Simulation summary

Crystal & Symmetry & Method & Remark & Result \\
\hline
ScKTe2 & P-3m1 & r2SCAN & - & hole conductivity effective mass (directional harmonic mean) 0.311 m_0 \\
rhombohedral Ba$_3$SeO$_6$ & R$\bar{3}$ & PBEsol & doubtful & hole conductivity effective mass (directional harmonic mean) 3.791 m_0 \\
AuGaSe2O8 & C2/m & PBEsol & doubtful & hole conductivity effective mass (directional harmonic mean) 4.074 m_0 \\
rhombohedral ordered CdS$_{0.6}$Te$_{0.4}$ & R3m & r2SCAN & doubtful: the gap is so narrow that the bands may be inverted & hole conductivity effective mass (directional harmonic mean) 0.239 m_0 \\
PbAl2ZrO6 & P-3m1 & r2SCAN & - & hole conductivity effective mass (directional harmonic mean) 1.512 m_0 \\
Sr2NF & R-3m & r2SCAN & doubtful & hole conductivity effective mass (directional harmonic mean) 3.149 m_0 \\
tetragonal Mg$_2$CdZnS$_4$ & P$\bar{4}$2m & PBEsol & - & hole conductivity effective mass (directional harmonic mean) 0.497 m_0; polycrystalline shear modulus in the Voigt-Reuss-Hill approximation 20.80 GPa; E$_{VRH}$ 56.26 GPa; highest Gamma-point phonon wavenumber of the calculated cell 348.3 cm⁻¹; ΔE$_{mix}$ vs. P$\bar{4}$3m Mg$_3$ZnS$_4$ and P$\bar{4}$3m Cd$_3$ZnS$_4$ -0.659 meV atom⁻¹; Poisson's ratio (Hill) 0.353 \\
tetragonal MnZn$_3$Te$_4$ & P$\bar{4}$2m & r2SCAN+rVV10 & - & hole conductivity effective mass (directional harmonic mean) 0.351 m_0; max. atomic spin moment m$_s$ 4.509 μ_B \\
monoclinic Mg$_2$Zn$_4$S$_2$TeSe$_3$ & C2 & optB88-vdW & - & hole conductivity effective mass (directional harmonic mean) 0.354 m_0 \\
CaO3 & Aea2 & AK13 & - & hole conductivity effective mass (directional harmonic mean) 2.472 m_0 \\
monoclinic CdPb$_3$Se$_2$STe & Cm & r2SCAN & doubtful & hole conductivity effective mass (directional harmonic mean) 0.624 m_0 \\
orthorhombic Hf$_2$TiRu$_3$Fe$_3$Si$_3$ & Imm2 & optB86b-vdW & doubtful: the gap is so narrow that the bands may be inverted & hole conductivity effective mass (directional harmonic mean) 0.206 m_0 \\